DFT results

At the r2SCAN meta-GGA level, CaNi2Al2 (I4/mmm) shows a net spin moment of 0.0 Bohr magnetons per atom.
According to r2SCAN meta-GGA, NaCaCd₄ (F4̄3m) has a net spin moment of 0.0 Bohr magnetons per atom.
According to r2SCAN meta-GGA, BaHg2Sn2 (P63/mmc) has a net spin moment of 0.0 Bohr magnetons per atom.
According to r2SCAN meta-GGA, CaLuAgTe3 (R3m) has a net spin moment of 0.0 Bohr magnetons per atom.
According to r2SCAN meta-GGA, Nb₃N₅ (C2/m) has a net spin moment of 0.0 Bohr magnetons per atom.
At the DFT (PBE) level, CuHgSI (Pna2₁) shows a net spin moment of 0.0 Bohr magnetons per atom.
At the r2SCAN meta-GGA level, LiBe₅H₁₁ (P2₁/c) shows a net spin moment of 0.0 Bohr magnetons per atom.
According to r2SCAN+rVV10, Mn₃Cl₈ (C2/m) has a net spin moment of 0.0 Bohr magnetons per atom.
At the r2SCAN meta-GGA level, Mo₃Zn₅Al₄ (I4/mmm) shows a net spin moment of 0.0 Bohr magnetons per atom.
At the r2SCAN meta-GGA level, Ba₃Lu₂O₆ (Pmmn) shows a net spin moment of 0.0 Bohr magnetons per atom.
According to DFT (PBE), LiRhAl₂ (Fm3̄m) has a net spin moment of 0.0 Bohr magnetons per atom.
At the r2SCAN meta-GGA level, BaLuO₂Cl (Cmcm) shows a net spin moment of 0.0 Bohr magnetons per atom.